{"formula": "hexagonal NaSrP", "sg": "#189", "xc": "r²SCAN+rVV10", "density [g/cm³]": 3.13, "E_hull (compound itself excluded from the hull) [meV per atom]": -85, "cohesive energy of the solid [eV/atom]": 3.21}
{"formula": "trigonal Tl2MgNiAl10F36", "sg": "#156", "xc": "DFT-r2SCAN", "density [g/cm³]": 3.43, "E_hull (compound itself excluded from the hull) [meV per atom]": 11, "cohesive energy of the solid [eV/atom]": 5.18}
{"formula": "cubic CoSbS", "sg": "#198", "measured": "density = 7.08 g/cm³ (ullmannite type, 298 K, high-pressure modification, X-ray density)", "xc": "r²SCAN+rVV10", "density [g/cm³]": 7.21, "E_hull (compound itself excluded from the hull) [meV per atom]": 17, "cohesive energy of the solid [eV/atom]": 4.01}
{"formula": "Li2CuTaTe4", "sg": "P-42m", "xc": "DFT-r2SCAN", "density [g/cm³]": 4.91, "E_hull (compound itself excluded from the hull) [meV per atom]": 27, "cohesive energy of the solid [eV/atom]": 3.65}